Calculated properties

optB86b-vdW on r2SCAN geometries predicts that Si diffusion by exchange with a vacancy in TiN (Fm-3m) (on N's site, paired with a vacancy of N) (remark: not checked against measurements; activation energies built on it missed their lab check) has a migration barrier in all three dimensions of 2.72 eV and a highest transition-state energy among the impurity hops, referenced to the ground-state impurity–vacancy complex of 2.59 eV.
RPBE predicts that diffusion of the Al vacancy along the Σ7 (321)[-111] symmetric tilt grain boundary in CsCl-type RuAl (remark: not checked against measurements) has a migration barrier along [-111] of 2.48 eV and a migration barrier along [1-45] of 2.61 eV.
RPBE predicts that the Pt vacancy on Al-terminated fluorite PtAl2(111) (ideal cut, lowest-energy termination) (remark: the same calculation in r2SCAN missed its lab check on pure metals' adatoms) has a barrier height for migration of 1.96 eV and an activation energy Q for diffusion, formation plus migration, at exact stoichiometry and 300 °C of 3.42 eV.
r2SCAN predicts that the Si adatom on the ThSi2-type LaSi2(112) surface with Si termination (ideal cut, lowest-energy termination) (remark: this method missed its lab check on pure metals' adatoms; this ideal face wouldn't be stable in equilibrium) has a migration energy E_m for motion across [-110] of 1.31 eV.
RPBE gives the Al vacancy on Al-terminated A15 Mo3Al(111) (ideal cut, lowest-energy termination) (remark: the same calculation in r2SCAN missed its lab check on pure metals' adatoms; its lowest form is Al vacancy plus Al on Mo's site plus Mo on Al's site; uses lower magnetic states in which it wasn't relaxed; this ideal face wouldn't be stable in equilibrium) a barrier height for migration of 2.31 eV, an activation energy Q for diffusion, formation plus migration, at exact stoichiometry and 300 °C of 2.71 eV and a migration barrier counted from the lowest metastable state on its path of 1.89 eV.
PBEsol gives the W vacancy on Si/W-terminated W5Si3-type W5Si3(101) (ideal cut) (remark: the same calculation in r2SCAN missed its lab check on pure metals' adatoms; a lower path may exist; another, rearranged cut of this plane is lower; this ideal face wouldn't be stable in equilibrium; the path runs obliquely to this direction) a migration barrier along [-1-11] of 3.37 eV, an activation energy Q for [-1-11] diffusion, formation plus migration, at exact stoichiometry and 300 °C of 3.83 eV, a migration energy E_m for motion across [-1-11] of 3.37 eV and a Q_⊥ (E_f + E_m) for diffusion perpendicular to [-1-11], stoichiometric crystal at 300 °C of 3.83 eV.
PBEsol gives migration of the W_Nb–V_Nb pair in body-centered cubic Nb (path: the lowest for long-range travel) (remark: an unconfirmed saddle) a barrier height for migration of 1.30 eV.
r2SCAN predicts that Ru diffusion by exchange with a vacancy in Ta2N (P-31m) (on Ta's site, paired with a vacancy of Ta) (remark: not checked against measurements; activation energies built on it missed their lab check) has an in-plane migration barrier, (001) plane of 3.44 eV, an E_m (3D), upper bound of 3.62 eV and a highest transition-state energy among the impurity hops, referenced to the ground-state impurity–vacancy complex of 2.69 eV.
r2SCAN predicts that Si_i migration in cubic Y2O3 (Ia-3) (path: the lowest for long-range travel, charge +4) (remark: not checked against measurements) has a barrier height for migration of 2.98 eV, a migration volume ΔV_m = ∂E_m/∂P of -4.6 Å³, a minimum ∂E_m/∂ε_biax over orientations, (001) plane, tensile strain positive of -31 meV/%, a dE_m/dε for in-plane biaxial strain, (001) plane (ε > 0 in tension, max. over orientations) of 88 meV/%, a minimum strain derivative of the migration barrier over orientations, uniaxial stress along [110] (tensile strain positive) of -54 meV/% and a largest (most positive) strain coefficient of the migration energy among orientations, under uniaxial tension along [110] of 88 meV/%.
r2SCAN gives Ti_i migration in W2C (P-31m) (remark: not checked against measurements) a migration barrier in all three dimensions of 1.34 eV and a formation energy of the highest transition state for Ti migration, referenced to bulk Ti of 5.46 eV.
HSE06 gives Cu_i migration in cubic In2O3 (path: the lowest for long-range travel, charge +2) (remark: not checked against measurements) a barrier height for migration of 0.27 eV.
optB86b-vdW on r2SCAN geometries predicts that Na diffusion by exchange with a vacancy in Ir (Fm-3m) (on Ir's site, paired with a vacancy of Ir) (remark: not checked against measurements) has a migration barrier in all three dimensions of 2.42 eV, a highest transition-state energy among the impurity hops, referenced to the ground-state impurity–vacancy complex of 0.62 eV and an impurity–vacancy binding energy (positive if attractive) of 0.01 eV.
RPBE predicts that diffusion of the Si self-interstitial in bulk CoSi2 (remark: the same calculation in r2SCAN missed its lab check; the defect's lowest form includes an antisite, and might come apart) has a migration energy (E_m) of 2.61 eV.
r2SCAN gives Ti diffusion by exchange with a vacancy in Cu (Fm-3m) (on Cu's site, paired with a vacancy of Cu) (remark: not checked against measurements) a migration barrier in all three dimensions of 0.74 eV, a highest transition-state energy among the impurity hops, referenced to the ground-state impurity–vacancy complex of 0.57 eV and an impurity–vacancy binding energy (positive if attractive) of 0.05 eV.
PBEsol gives H migration by the interstitial mechanism in anatase TiO2 (I41/amd) (path: the lowest for long-range travel within one plane, charge +1) (remark: not checked against measurements) a barrier height for migration of 0.49 eV.
PBEsol predicts that a single silicon atom adsorbed on the Hf/Si-terminated (211) face of Hf2Si in the CuAl2 structure (ideal cut, lowest-energy termination) (remark: the same calculation in r2SCAN missed its lab check on pure metals' adatoms; this ideal face wouldn't be stable in equilibrium; the path runs obliquely to this direction) has a migration barrier along [-111] of 1.82 eV and a migration energy E_m for motion across [-111] of 1.82 eV.
PBEsol on r2SCAN geometries predicts that Ru diffusion by exchange with a vacancy in TaC (Fm-3m) (on Ta's site, paired with a vacancy of Ta) (remark: not checked against measurements; activation energies built on it missed their lab check) has a migration barrier in all three dimensions of 4.95 eV and a highest transition-state energy among the impurity hops, referenced to the ground-state impurity–vacancy complex of 3.27 eV.
PBEsol gives N migration by the interstitial mechanism in hcp Ru (P63/mmc) (path: the lowest for long-range travel along one line) a barrier height for migration of 1.07 eV.
RPBE on r2SCAN geometries gives Cu_i migration in NbN (P-6m2) (remark: not checked against measurements) an in-plane migration barrier, (001) plane of 3.68 eV, an E_m (3D), upper bound of 4.11 eV and a formation energy of the highest transition state for Cu migration, referenced to bulk Cu of 10.56 eV.
RPBE on r2SCAN geometries gives Li diffusion by exchange with a vacancy in NiAl (Pm-3m) (on Ni's site, paired with a vacancy of Ni) (remark: not checked against measurements; an upper bound; activation energies built on it missed their lab check) a migration barrier in all three dimensions of 2.46 eV and a highest transition-state energy among the impurity hops, referenced to the ground-state impurity–vacancy complex of 1.58 eV.
HSE06 predicts that Co_i migration in cubic BN (path: the lowest for long-range travel, charge 0) (remark: not checked against measurements) has a barrier height for migration of 0.80 eV.
HSE06 gives Cl_i migration in θ-Al2O3 (path: the lowest for long-range travel along one line, charge -1) (remark: not checked against measurements) a barrier height for migration of 0.42 eV, a migration volume ΔV_m = ∂E_m/∂P of 1.0 Å³, a biaxial strain sensitivity of the activation energy for migration, (001) plane, tension positive of -184 meV/% and a strain sensitivity of the diffusion (migration) barrier, ∂E_m/∂ε, uniaxial stress along [100], tension positive of -186 meV/%.
optB86b-vdW on r2SCAN geometries gives W diffusion by exchange with a vacancy in Ti3SiC2 (P63/mmc) (on Si's site, paired with a vacancy of Si) (remark: not checked against measurements; activation energies built on it missed their lab check) an in-plane migration barrier, (001) plane of 0.99 eV and a highest transition-state energy among the impurity hops, referenced to the ground-state impurity–vacancy complex of 0.99 eV.
r2SCAN gives Sn migration by the interstitial mechanism in Ti2N (P42/mnm) (remark: not checked against measurements) a migration energy along [001] of 0.75 eV, a migration barrier in all three dimensions of 2.21 eV and a formation energy of the highest transition state for Sn migration, referenced to bulk Sn of 7.04 eV.
r2SCAN predicts that P_i migration in zinc-blende GaAs (path: the lowest for long-range travel, charge +1) has a barrier height for migration of 0.66 eV.
r2SCAN predicts that Cu diffusion by exchange with a vacancy in Ti2AlC (P63/mmc) (on Al's site, paired with a vacancy of Al) (remark: not checked against measurements; activation energies built on it missed their lab check) has an in-plane migration barrier, (001) plane of 0.93 eV and a highest transition-state energy among the impurity hops, referenced to the ground-state impurity–vacancy complex of 0.42 eV.
r2SCAN predicts that the Ta adatom on Si-terminated CuAl2-type Ta2Si(211) (top atoms shifted to the lowest form found in the cut's own cell) (remark: this method missed its lab check on pure metals' adatoms; a lower path may exist; may include the magnetism of the slab's underside; uses lower magnetic states in which it wasn't relaxed; this form of the face wouldn't be stable in equilibrium) has a migration energy E_m for motion across [-111] of 2.40 eV and a Q_⊥ (E_f + E_m) for diffusion perpendicular to [-111], stoichiometric crystal at 300 °C of 3.16 eV.
DD-PBE0 gives diffusion of the As interstitial or interstitialcy along the Σ19 (331)[1-10] symmetric tilt grain boundary in diamond-cubic Si (charge 0) (remark: not checked against measurements) a migration barrier along [1-10] of 0.58 eV.
HSE06 predicts that O_i migration in diamond (C) (path: the lowest for long-range travel, charge 0) has a barrier height for migration of 3.11 eV.
RPBE on r2SCAN geometries predicts that Na_i migration in TaSi2 (P6222) (remark: not checked against measurements) has a migration energy along [001] of 0.66 eV, a migration barrier in all three dimensions of 1.37 eV and a formation energy of the highest transition state for Na migration, referenced to bulk Na of 7.39 eV.
RPBE gives diffusion of the Sc self-interstitial along the Σ11 (113)[1-10] symmetric tilt grain boundary in L12 Al3Sc (remark: not checked against measurements; a path might leave an antisite behind; may depend on the cell's width) a migration barrier along [33-2] of 2.53 eV.
PBEsol predicts that Ga_i migration in sinoite (Si2N2O) (path: the lowest for long-range travel along one line, charge +1) (remark: not checked against measurements) has a barrier height for migration of 0.57 eV, a migration volume ΔV_m = ∂E_m/∂P of 1.4 Å³, a biaxial strain sensitivity of the activation energy for migration, (001) plane, tension positive of -27 meV/% and a strain sensitivity of the diffusion (migration) barrier, ∂E_m/∂ε, uniaxial stress along [100], tension positive of 15 meV/%.